First-principles data

We ran r2SCAN on the tetragonal CrMo₈ (110) surface (space group I4/mmm, tetragonal) (13.1 Å film) and found that its density of states within about 0.2 eV of the Fermi energy is 0.706 states/eV per atom.

When the orthorhombic Al₂GaPdLa (100) surface (space group Imm2, orthorhombic) (8.6 Å film) is calculated with HSE06, the density of states within about 0.2 eV of the Fermi energy is 0.545 states/eV per atom.

We ran LDA on the cubic PdIrLa₂ (110) surface (space group Fm3̄m, cubic) (10.1 Å film) (remark: doubtful) and found that its density of states within about 0.2 eV of the Fermi energy is 0.603 states/eV per atom.

When the (100) surface of CrNi4 (space group I4/m) (8.3 Å film) is calculated with r2SCAN (remark: doubtful), the density of states within about 0.2 eV of the Fermi energy is 1.327 states/eV per atom.

When a (101̄0)-cut slab of Ir₅Cr (about 12 Å thick ({11-20} on the underlying hexagonal axes)) is calculated with r2SCAN (remark: doubtful: a missing or small moment may come from starting with too little spin, or none), the density of states within about 0.2 eV of the Fermi energy is 1.190 states/eV per atom.

We ran SG4 on a (100)-cut slab of PdMgCa (about 14 Å thick, with Cd for the outermost Mg) and found that its density of states within about 0.2 eV of the Fermi energy is 0.410 states/eV per atom.

When the monoclinic NiPt₂Ru₃ (010) surface (space group Cm, monoclinic) (4.1 Å film) is calculated with HSE03, the density of states within about 0.2 eV of the Fermi energy is 0.592 states/eV per atom, the near-EF spin polarization is 16.50 % and the maximum atom-resolved spin moment is 1.318 μB.

We ran HSE06 on the orthorhombic Ag₄SrGe₂ (100) surface (space group Cmmm, orthorhombic) (6.6 Å film) and found that its density of states within about 0.2 eV of the Fermi energy is 0.363 states/eV per atom.